Simulation summary

| compound | space group | case | theory | result |
|---|---|---|---|---|
| Hf2SnTiO8 | Cmm2, No. 35 | - | DFT-r2SCAN | density ρ 7.573 g/cc; ⟨dNN⟩ 2.014 Å; a-axis length 6.726 Å; lattice parameter b 6.744 Å; c lattice constant 6.299 Å; mean distance d_avg of the 6 nearest atoms from the Sn site 2.067 Å |
| Ra4S3O | C2/m | - | DFT-HSE06 | cell volume per atom 31.8 A^3/atom |
| Mg2In3GaO8 | R-3m | -1.2% biaxial strain in the (11-20) plane | DFT-PBEsol | static relative permittivity 10.0 |
| CoNi4 | Immm, No. 71 | - | MACE-MPA-0 (machine-learned potential) | GH 104.0 GPa; E_Hill 269.0 GPa; Poisson's ratio (Voigt–Reuss–Hill average) 0.294; polycrystalline longitudinal sound velocity 6.319 km/s; polycrystalline shear wave velocity 3.415 km/s; θD from the mean sound velocity 511.1 K |
| Ba2CuTeO6 | I4/mmm, No. 139 | - | DFT-PBEsol | min. optical phonon freq. at Γ (imag. as negative) 65.80 cm⁻¹ |
| Ga3Al4P6As | R3m, No. 160 | - | DFT-r2SCAN | formation energy per atom -0.64 eV/atom |
| Zr2VRe | R-3m, No. 166 | - | LDA (VWN) | magnetic moment 0.00 μB per atom |
| güggenite (MgCu2O3) | - | - | DFT (LDA) | DOS within ~0.4 eV of EF 0.353 states/eV per atom |
| MgV2S6 | C2/m, No. 12 | +3% biaxial strain in the (001) plane, other dimensions held | DFT-HSE06 | calculated smallest direct gap 1.492 eV |
| ZrMo2C | Cmmm | - | RPA@r2SCAN | formation energy per atom -0.20 eV/atom |
| Ba2AsCl | R-3m | - | PBE0@PBE | calculated band gap 2.41 eV |
| Ru3Si2 | P-3m1, No. 164 | - | DFT-r2SCAN | phonon-limited in-plane resistivity ρab at 300 K 25.45 μΩ cm; c-axis resistivity due to electron-phonon scattering at 300 K 35.19 μΩ cm; electron-phonon interaction constant lambda 0.922; mean free path of electrons at 300 K 2.444 nm |
| Si-III | - | - | DFT-r2SCAN | min. optical phonon freq. at Γ (imag. as negative) 174.4 cm⁻¹ |
| LaSc3S4 | Pm-3m, No. 221 | - | DFT-r2SCAN | DOS within ~0.4 eV of EF 0.623 states/eV per atom; maximum zone-centre phonon frequency ω_max of the modelled cell 376.2 cm⁻¹; ΔE_mix vs. Fm-3m ScS and Fm-3m LaS 164.0 meV per atom |
| KLaTe2 | R3m | - | DFT-r2SCAN | min. optical phonon freq. at Γ (imag. as negative) 76.96 cm⁻¹; average κL at 300 K 2.186 W/(m·K); lattice thermal conductivity κ⊥ (normal to c) at 300 K 2.748 W/(m·K); phonon thermal conductivity along the c-axis at 300 K 1.063 W/(m·K); isotopically pure lattice thermal conductivity κ_pure at 300 K, averaged over x, y and z 2.211 W/(m·K) |
| VCoGe | F-43m, No. 216 | - | optB86b-vdW | cell volume per atom 13.8 A^3/atom |